Computed values

In2AsSb [Cm] by PBEsol => energy relative to the Pmc21 order 11.31 meV/atom
CuCo2NbTi [Cmmm] by r2SCAN+rVV10 (remark: doubtful: it includes the strain energy of another functional's geometry) => energy relative to the Pmc21 order 5.581 meV/atom